formula  space group  case  observed  theory  remark  result
scandium aluminum nitride Sc4AlN5  No. 166  -  -  PBEsol  -  formation energy per atom -1.91 eV atom⁻¹
rock-salt ZnO  Fm-3m  -  ZnO (hexagonal, P63mc): formation enthalpy -350.5 kJ/mol (298 K)  LDA  doubtful: it includes the strain energy of another functional's geometry  formation energy per atom -1.52 eV atom⁻¹
Cd2ZnSeTe2  Imm2  +3% biaxial strain in the (100) plane  -  PBEsol  -  average volume per atom 31.1 A^3/atom
CuPt-ordered In2PAs  No. 160  at 1 GPa  -  PBE  -  unit-cell parameter a 4.267 angstrom; lattice parameter c 20.93 angstrom; calculated density 5.066 g/cm³; mean nearest-neighbor separation 2.592 angstrom
Mg5SSe2Te2  Imm2  -  -  LDA  -  formation energy per atom -1.06 eV atom⁻¹
silver chromium fluoride AgCrF3  No. 140  -  -  PBEsol  -  magnetic moment 0.75 μ_B/atom
cobalt iridium nickel silicide CoIrNi2Si8  No. 166  +2% uniaxial strain along [0001], other dimensions held  -  PBEsol  -  mean nearest-neighbor separation 2.340 angstrom; distance from nickel to the closest atom in its first coordination shell 2.345 angstrom; maximum first-shell Ni–neighbour separation r_max 2.384 angstrom
zirconium titanate  No. 65  -1.5% uniaxial strain along [001]  -  PBE  -  frequency of the lowest Γ-point optical mode (negative values denote imaginary frequencies) -183.4 1/cm
Ba-Sr-Al compound BaSrAl8  No. 65  -0.8% uniaxial strain along [100]  -  PBE  -  maximum first-shell Sr–neighbour separation r_max 3.612 angstrom; average Poisson strain 0.152 %
titanium chromium carbide TiCrC  No. 160  -  -  SCAN  -  average volume per atom 11.2 A^3/atom
tin lead sulfide SnPb2S3  No. 139  -1.5% uniaxial strain along [001]  -  SCAN  -  E(ε) − E(0) 2.795 meV per atom; stress along the uniaxial loading direction (positive for tension) -2.326 GPa
calcium lanthanum tantalum oxide CaLaTa2O6  No. 225  -  -  PBE  -  DOS within ~0.2 eV of EF 0.346 states/eV per atom; isotropic shear modulus μ (Hill approximation) 32.43 GPa; aggregate Young's modulus Y (VRH) 92.05 GPa; elastic stiffness coefficient c11 371.1 GPa; elastic stiffness coefficient c12 99.16 GPa; elastic stiffness coefficient c44 4.70 GPa